Computed values

At the rev-vdW-DF2 level, AlI3 adsorbed on Al-terminated θ-CuAl2(001) precovered with 6.8 I per nm² (1.46 nm² cell) (remark: the surface itself rearranges) shows a largest Al-I bond length inside the adsorbate of 2.48 Å.
According to LDA, perovskite BaZrO3 with 1 Bi_Ba and 1 Li_Ba substitutions in 8 formula units (lowest arrangement found, stress-free, space group P4mm, pseudocubic axes a ≤ b ≤ c, single domain at 0 K and fixed strain) (remark: the same calculation in r2SCAN+rVV10 missed its lab check; the cell is polar, so this may be a frozen ferroelectric's response) has a mean static relative permittivity of 35.6, a zero-frequency relative permittivity along a of 37.3, a static ε_r along b of 37.3 and a zero-frequency relative permittivity for E ∥ c of 32.2.
At the HSE06-D3(BJ)//r2SCAN+rVV10 level, the etch step (*NH)2(*O)Si(OH) + HF(g) + NH3(g) → (*NH)2SiF(OH) + *OH + NH3(g) (HF breaking the Si-O back bond, with NH3 as the proton's relay) on a-Si2N2O (1.7 NH2 nm⁻², 3.4 OH nm⁻², 3.4 NH nm⁻²) (at the Si that starts bonded to O at 1.62, O at 1.66, N at 1.70 and N at 1.73 Å, whose 1.66 Å bond breaks, 1.18 nm² cell) (remark: r2SCAN+rVV10 missed its lab check on barriers; a higher saddle may lie on the way; a proton is already shared or passed in the adsorbed state; its edge-sharing tetrahedra may be unusually reactive; one patch of a glass that a learned potential made; one site of one small amorphous model; the surface is metastable, as it has a lower form) shows an activation barrier relative to the adsorbed reactants of 1.53 eV.
At the r²SCAN level, a Zn atom (neighbours O at 1.88, 1.94, 1.97 and 2.07 Å; nearest metal Zn at 2.65 Å; 2.69 Å from the defect) at interstitial H (charge +1; as a hydroxyl; nearest metals Zn at 2.5 Å, In at 2.7 Å, Zn at 2.7 Å, In at 2.8 Å and Ga at 3.1 Å) in amorphous indium gallium zinc oxide with an atomic ratio of In:Ga:Zn = 2:3:1 (remark: not checked against measurements; a learned potential made the glass; includes a lasting rearrangement of the glass; without the cell's charged background, about 0.2 eV higher per unit of positive charge; with the core hole its sign may differ) shows an initial-state Zn 1s binding energy relative to the average for zinc in the defect-free film of -0.13 eV and an initial-state chemical shift of the Zn 1s XPS binding energy from the same atom's defect-free value of 0.47 eV.
According to CCSD(T)//ωB97X-D3(BJ), the gas-phase dissociative ionization e⁻ + Sn(allyl)Me3 → Sn(allyl)Me2⁺ + CH3 + 2 e⁻ (remark: not checked against measurements) has a thermochemical threshold at 0 K of 9.09 eV.
At the r²SCAN level, Hf-site Mg neighboring an O vacancy in ordered Hf0.5Zr0.5O2 (Pc) (on the O site with 2 Hf + 1 Zr neighbours at a mean 2.11 Å, net spin 0 μB at charge 0 and 1 μB at charge -1) (remark: such values missed their lab check) shows an E_rel (q = 0, from the q = -1 geometry) of 1.08 eV, a Huang–Rhys factor for lattice relaxation after the charge-state change -1 → 0, evaluated in charge state 0 of 31, an effective vibrational quantum ħΩ at charge 0 along the generalized coordinate Q between charge states 0 and -1 of 29 meV, an E_rel (q = -1, from the q = 0 geometry) of 0.96 eV, a Huang–Rhys factor for lattice relaxation after the charge-state change 0 → -1, evaluated in charge state -1 of 27 and an effective vibrational quantum ħΩ at charge -1 along the generalized coordinate Q between charge states 0 and -1 of 28 meV.
At the transition-state theory on r2SCAN+rVV10 level, the reaction O-H* + AlMe2(OiPr) → O-AlMe(OiPr)* + CH4 (first ligand exchange) on Ge(100)-(2×1), OH + H on every dimer, non-alternating (all OH on the same side of the dimer row) (1.28 nm² cell) (remark: this method missed its lab check on barriers) shows a log₁₀ of the first-order rate constant for reaction from the adsorbed state, in s⁻¹, at 100 °C of 2.0, a log₁₀ of the first-order rate constant for reaction from the adsorbed state, in s⁻¹, at 200 °C of 4.4, a log₁₀ of the first-order rate constant for reaction from the adsorbed state, in s⁻¹, at 300 °C of 6.0 and a log₁₀ of the first-order rate constant for reaction from the adsorbed state, in s⁻¹, at 400 °C of 7.1.
According to r²SCAN, SiC (F-43m) (in biaxial tension in (111), equal strains in the plane, free along its normal) has an average in-plane true stress at 0.8% biaxial strain of 4.79 GPa, an average in-plane true stress at 2% biaxial strain of 11.3 GPa, an average in-plane true stress at 4% biaxial strain of 20.8 GPa, an average in-plane true stress at 6% biaxial strain of 28.4 GPa, an average in-plane true stress at 8% biaxial strain of 34.5 GPa and an average in-plane true stress at 10% biaxial strain of 39.2 GPa.
According to HSE06 on r2SCAN geometries, an In atom (bonded to 6 O at 2.09 to 2.27 Å) in amorphous indium gallium zinc oxide with an atomic ratio of In:Ga:Zn = 3:1:1 (defect-free, quenched sample 5) (remark: such values missed their lab check, which had only other elements; a learned potential made the glass) has a ¹¹⁵In quadrupole coupling C_Q (eQV_zz/h) of -224 MHz.
At the r2SCAN ΔSCF on r2SCAN+rVV10 geometries level, a surface Ta atom (bonded to 5 N, and to Cl and Zr of the adsorbate; 0.5 Å below the adsorbate-free surface's top heavy atom; one of 2 alike) beside intact adsorbed ZrCl4 on clean (100) facet of the cubic polymorph of TaN (distorted structure) (coverage 0.65 per nm²) (remark: its lab check passed, but had no case like this; the thin slab distorts; the surface is metastable, as it has a lower form; the slab is probably too thin, so it may be 0.4 eV off) shows a XPS chemical shift of Ta 4f7/2 from the substrate component of -0.20 eV, a Ta 4f7/2 initial-state shift vs. the substrate line of -0.31 eV and a final-state contribution to the Ta 4f7/2 core-level shift relative to the substrate peak of 0.11 eV.
At the HISS level, Ga-site Sn neighboring an O vacancy in β-Ga2O3 (on the Ga site with 6 O neighbours at a mean 2.00 Å and the O site with 4 Ga neighbours at a mean 2.01 Å, net spin 1 μB at charge +2 and 0 μB at charge +1, in a metastable form at charge +2 and +1) (remark: one charge is never the lowest (negative U); the pair isn't bound at some charges) shows a configuration-coordinate difference ΔQ between the q = +2 and q = +1 equilibrium geometries of 4.22 amu^½ Å and a max. atomic displacement, +2/+1 of 0.33 Å.
According to GGA-PBEsol, the band of the O-H stretch of OH bonded to Ga and In (one mode per cell) at the reacting site after the step O-H* + O-AlCl2* → (O)2AlCl* + HCl (earlier: AlCl3 monomer binds at O-H and loses Cl as HCl) on amorphous InGaZnO4 with 6.9 OH/nm² (1.2 nm² cell) (remark: not checked against measurements; one small patch, and a learned potential made the glass; other bonds also changed, which the equation doesn't show; the product may have lower forms) has an IR intensity per cell with the field normal to the surface of 4.4 km/mol.
At the PBEsol ΔSCF on r2SCAN+rVV10 geometries level, a surface Zn atom (bonded to 3 O, and to N of the adsorbate; 0.3 Å above the adsorbate-free surface's top heavy atom) beside the adsorbed product of the step SiH2(NEt2)2 → SiH2(NEt2)* + NEt2* on bare w-ZnO(10-10) (coverage 0.75 per nm²) (remark: its lab check passed, but had no case like this; its calibration, in a metal, may not carry over; the product may have lower forms) shows a BE(Zn 2p3/2) relative to E_vac of the surface prior to adsorption (single-line experimental calibration) of 1026.88 eV.
According to HSE, Mo on Ge's site in rutile GeO2 (P42/mnm) (charge 0, spin 1, about D2h symmetry, nucleus: Ge with 6 O at 1.88 to 1.90 Å, 3.45 Å from the atom with the most spin, mean of 4 alike) (remark: the isotropic part lacks core polarization) has a ⁷³Ge Fermi contact hyperfine interaction of -4.92 MHz and a b(⁷³Ge) (hyperfine tensor with A∥ = a + 2b) of -0.18 MHz.
According to rev-vdW-DF2//r2SCAN+rVV10, the etch reaction MnCl2(s) + HCOOH(g) → MnCl(HCOO)(g) + HCl(g) of bulk solid MnCl2 (R-3m) (remark: only r2SCAN+rVV10 has a lab check's verdict) has an energy of the overall reaction per atom removed of 2.15 eV.
At the RPBE//r2SCAN+rVV10 level, the reaction S(g) → S(surface) on initially bare Si(100), with buckled dimers (p(2×2)), after adsorbing 10.2 S per nm² (1.18 nm² cell) (remark: r2SCAN+rVV10 missed its lab check on metals; a rebuilt layer, which a real surface needn't reach) shows an average ΔE of reaction over the coverage range from zero to the present coverage of -4.09 eV.
According to one-shot HSE06 on r2SCAN+rVV10 orbitals and geometries, an isolated slab with 6 metal-atom layers built from bulk ferroelectric Pca21 ZrO2 in the (011) orientation (polar axis c, with 3 H2O taken up on each face and 1 × (H⁺ taken off on the positive face and H⁺ added on the negative face) per 38 Å² cell) (remark: not checked against measurements; the bare film is only metastable) has a reaction energy per cell of the bare film taking up H2O (negative when exothermic) of -8.103 eV.
According to rev-vdW-DF2 with HSE06 band edges, Pb-site Mg in galena (PbS) (with the pure elements as reservoirs) (remark: not checked against measurements) has a formation energy ΔE_f with the Fermi level at the center of the bandgap of -1.50 eV and a ground-state defect charge for E_F − E_V = E_g/2 of 0.00 e.
At the RPBE//r2SCAN+rVV10 level, the reaction OH(surface) + 1/2 Br2(g) → Br(surface) + 1/2 O2(g) + 1/2 H2(g) on GaN(10-10), with one OH on each top Ga and one H on each top N, after replacing 4.1 OH per nm² by Br (0.99 nm² cell) (remark: not checked against measurements) shows an average ΔE of reaction over the coverage range from zero to the present coverage of 1.50 eV.
According to transition-state theory with Eckart tunneling on r2SCAN-D4//ωB97X-D3(BJ), the gas-phase protolysis TaH2(NH2)Cp2 + NH3 → TaH(NH2)2Cp2 + H2 (remark: the same calculation in ωB97M-V missed its lab check on rates) has a log₁₀[k_∞(100 °C)/(cm³ molec⁻¹ s⁻¹)] of -27.8, a log₁₀[k_∞(200 °C)/(cm³ molec⁻¹ s⁻¹)] of -24.7, a log₁₀[k_∞(300 °C)/(cm³ molec⁻¹ s⁻¹)] of -22.6 and a log₁₀[k_∞(400 °C)/(cm³ molec⁻¹ s⁻¹)] of -21.1.
At the HSE level, an N dangling bond back-bonded to two Si with H added, near the interface of Si3N4 with the polar faces of GaN (3.4 Å into the amorphous Si3N4 from interface 2, the N face, (000-1), of GaN against Si3N4) (remark: one site in one model; a lower structure may be missing; a form with H as a separate proton is probably lower; not checked against measurements) shows a binding energy of H relative to a free H atom (positive if bound), charge state 0 before and after binding of 4.42 eV.
At the r2SCAN ΔSCF on HSE06 geometries level, an O atom (bonded to 2 Si at 1.59 to 1.71 Å with an angle of 144°; 3.0 Å from the defect's centre; 1.6 Å into the amorphous SiO2 from the interface) at a regular Si-Si bond with added N (charge -1; 1.0 Å into the Si from the interface) in a stack of nitrided SiO2/Si(001) (remark: atoms' shifts narrowly missed their lab check; one small model of the interface) shows an O 1s BE shift vs. the same atom without the defect of -1.61 eV.
According to PBEsol on r2SCAN geometries, Ag diffusing by the vacancy mechanism in Ni2Al3 (P-3m1) (on Ni's site, paired with a vacancy of Ni, rich limits set by the pure elements or spontaneous vacancies, ignoring other compounds) (remark: the same calculation in r2SCAN missed its lab check; the whole cell distorts, so it may depend on the cell's size; an upper bound; diffusion in real samples may be far faster) has an E_a for diffusion, equilibrium c_v, Ni-rich of 4.67 eV and an E_a for diffusion, equilibrium c_v, Al-rich of 3.12 eV.
At the r²SCAN level, Si on Ga's site at the As core of the Frank partial of vacancy type in GaAs (F-43m) (Burgers vector 1/3⟨111⟩, line along ⟨110⟩, fault plane (111), lowest core structure found, one defect per 16.0 Å of line) (remark: this method missed its lab check in Si; includes the potential of a charged line, which depends on the cell) shows a dislocation binding energy of the defect with charge +1, positive if attractive of 0.41 eV.